DFT results

crystal & case & method & remark & result \\
\hline
Ni-segregated Mo(110)/wz-AlN(000-1) coincidence interface, N-terminated & one solute atom per 0.84 nm², with AlN strained 1.4% and -0.6% to fit a 6:5 surface-cell match at 19.5° rotation & DFT-r2SCAN & not checked against measurements; an idealized interface, with no sites tried inside the AlN; includes a transfer of charge that parted faces wouldn't have & solute segregation energy to the free AlN fracture surface relative to a substitutional site in bulk Mo (negative if bound) -2.05 eV \\
Si at the Mo/TaN coincidence phase boundary, (110) plane of Mo against the N-terminated (0001) plane of WC-type TaN & one solute atom per 1.05 nm², with TaN strained 1.4% and -0.7% to fit a 15:14 surface-cell match at 0.4° rotation & DFT-r2SCAN & not checked against measurements; an idealized interface, with no sites tried inside the TaN; the fracture surfaces are metastable & ΔE_seg^s, bulk Mo substitutional site → Mo fracture surface (negative if segregation is favored) -1.60 eV \\